| formula | case | functional | remark | surface energy per unit area [J/m2] |
|---|---|---|---|---|
| (001)-oriented cubic zirconium nitride surface | 11.4 Å film | optB86b-vdW | doubtful: it includes the strain energy of another functional's geometry | 1.78 |